Crystal; Symmetry; Method; Result
Ta4Nb3; No. 139; r2SCAN+SOC; electronic density of states near the Fermi level (within about 0.2 eV) 1.400 states/eV per atom
Ga5AlAs2Sb4; P3m1; MACE-MPA-0 (machine-learned potential); average volume per atom 27.8 Å3/atom